Simulation summary

r²SCAN+SOC gives W5Nb2C7 [P-6m2, No. 187] a density of states within about 0.4 eV of the Fermi level of 0.329 states/eV per atom.

BLYP predicts that Ru2SnPb3 [Fmm2] has a density of states within about 0.4 eV of the Fermi level of 1.049 states/eV per atom and an energy of mixing from RuSn2 and RuPb2 in the I4/mcm structure of 10.03 meV/atom.

r²SCAN+SOC gives neutral scandium on the iridium site in Al3IrSc4 [Pmmm, No. 47] (32 atoms per supercell) a density of states within about 0.4 eV of the Fermi level of 0.560 states/eV per atom.

r²SCAN+SOC predicts that Hf2ZrS [Cmcm, No. 63] has a density of states within about 0.4 eV of the Fermi level of 0.563 states/eV per atom.

DFT (PBEsol) gives MoZrSi [Pnma, No. 62] a density of states within about 0.4 eV of the Fermi level of 0.473 states/eV per atom.

HSE06 hybrid DFT gives a neutral phosphorus vacancy in ordered CaAuP0.5Sb0.5 [P3m1, No. 156] (24 atoms per supercell) (remark: doubtful) a density of states within about 0.4 eV of the Fermi level of 0.128 states/eV per atom.

HSE06 hybrid DFT predicts that substitutional manganese on the ruthenium site in RuHf2Si2 [C2/m, No. 12] (on 1 of 6 sublattice sites) has a density of states within about 0.4 eV of the Fermi level of 0.298 states/eV per atom.

DFT (PBEsol) gives AlRh2Ti [I4/mmm, No. 139] a density of states within about 0.4 eV of the Fermi level of 0.417 states/eV per atom.